Calculated properties

Task: estimate the HISS result for tetragonal SrCu2SiSe4 (I-42m).
Answer: volume 23.1 Å³ per atom

Q: What does r2SCAN give for rhombohedral ordered KBa0.5Sr0.5I3 (R3) (under biaxial strain of -1.5% in the (0001) plane)?
A: The volume is 50.1 Å³ per atom.